Calculated properties

With r2SCAN+rVV10, we obtain for W on the Co sublattice at the coincidence-matched interface of Si-terminated CoSi2(111) and bilayer graphene (one solute atom per 1.10 nm², matched at 3:7 surface cells, rotated by 10.9°, graphene strained by 0.1% and 0.1%) (remark: not checked against measurements; an idealized interface, with no sites tried inside the graphene) a segregation energy from its most stable form, off the lattice sites beside an empty Co site, in bulk CoSi2 (negative if bound) (most stable site) of -0.70 eV.